At the GW (G0W0@PBE) level, Ga₂In₂SSe₃ [P3m1, trigonal] shows a calculated direct band gap of 1.254 eV.
According to HSE06@PBE, zinc pyroarsenate (Zn₂As₂O₇) [C2/m, monoclinic] (uniaxial strain ε = +2% along [010]) has a calculated band gap of 4.1 eV.
According to DFT-LDA, InBN₂ [Pmmn, orthorhombic] has a calculated direct band gap of 0.593 eV.
According to DFT (PBE), ordered PbS₀.₅Se₀.₅ [Pmm2, orthorhombic] has an E_form of -0.5 eV atom⁻¹.